* SrRuO4Cl (space group P-1): hybrid DFT (HSE06) computed bandgap 1.57 eV
* Cs7Cu6F19 (space group P21/c): DFT (r2SCAN) computed bandgap 1.47 eV
* MgAlO(AsO4) (space group C2/c): hybrid DFT (HSE06) computed bandgap 4.51 eV
* Ba2Sr6IrPd (space group Fm-3m): DFT (r2SCAN) computed bandgap 0.00 eV
* FrAgPuS3 (space group Cmcm): hybrid DFT (HSE06) computed bandgap 1.31 eV
* BaRuTaO6 (space group P312): hybrid DFT (HSE06) computed bandgap 2.81 eV
* LuICl2 (space group C2/m): hybrid DFT (HSE06) computed bandgap 4.64 eV
* Fr2US4 (space group I4/mmm): hybrid DFT (HSE06) computed bandgap 1.38 eV
* NiFeCrO4 (space group P4122): hybrid DFT (HSE06) computed bandgap 3.25 eV
* TlAg2GaSe4 (space group I-4): hybrid DFT (HSE06) computed bandgap 0.65 eV
* HfZrSnC (space group P-6m2): hybrid DFT (HSE06) computed bandgap 0.00 eV
* lithium chlorite (space group P42/ncm): hybrid DFT (HSE06) computed bandgap 4.39 eV
* Na2SO4·8H2O (space group P-1): hybrid DFT (HSE06) computed bandgap 7.22 eV
* CsAuTe (space group Pmma): hybrid DFT (HSE06) computed bandgap 1.78 eV
* Na2BeB2O5 (space group C2/c): hybrid DFT (HSE06) computed bandgap 6.76 eV
* PtAuBi (space group F-43m): hybrid DFT (HSE06) computed bandgap 0.00 eV
* KTl2TmF6 (space group P21/c): hybrid DFT (HSE06) (remark: 4f levels left out) computed bandgap 5.75 eV
* Na2Cr2USe6 (space group C2/m): hybrid DFT (HSE06) computed bandgap 1.50 eV
* NaTlCaCl4 (space group Imma): hybrid DFT (HSE06) computed bandgap 5.21 eV
* La2Ni4CuSn3 (space group P-4m2): DFT (r2SCAN) computed bandgap 0.00 eV
* lithium trivanadate (space group P21/m): GW (G0W0 from r2SCAN) computed bandgap 3.02 eV
* CoSnSb (space group Pmn21): hybrid DFT (HSE06) computed bandgap 0.00 eV
* BiRhF6 (space group R-3): DFT (r2SCAN) computed bandgap 2.04 eV
* reznitskyite (CaMgVO4F): hybrid DFT (HSE06) computed bandgap 5.49 eV